Computed values

AlScN2 (space group C2/m, #12) by PW91 => calculated band gap Eg 0.77 eV
GaCuMg4O6 (space group P2/m, #10) by HSE03 => calculated band gap Eg 1.85 eV
HfSSe, two-dimensional crystal, uniaxial ε = -1.6% along the shortest lattice translation by HSE06 => calculated band gap Eg 1.21 eV
SnHf2Ba3O9 (space group Pmmm, #47), lattice parameters set to Ba3Ti2SnO9 values by r²SCAN => calculated band gap Eg 3.82 eV
TaTiC2 (space group R-3m, #166), +2% strain along [0001], no Poisson relaxation by WC => calculated band gap Eg 0.00 eV
AlB3N4 (space group Imm2, #44) by HSE06 => calculated band gap Eg 4.42 eV
Sr2TiN2F2 (space group I4/mmm), at 10 GPa by r²SCAN => calculated band gap Eg 0.61 eV
LiMg2Ge (space group F-43m, #216) by r²SCAN => calculated band gap Eg 0.00 eV
Ta3CN2 (space group Imm2, #44), [001], [100] shear strain component = +3.38% by PBEsol => calculated band gap Eg 0.00 eV
InAgK2F6 (space group Fm-3m, #225) by SCAN => calculated band gap Eg 1.87 eV
CdZnSi2O6 (space group C2/c) by HSE06@PBE => calculated band gap Eg 4.63 eV
MgSrSe2 (space group P4/mmm, #123) by GW (G0W0@PBE) => calculated band gap Eg 1.67 eV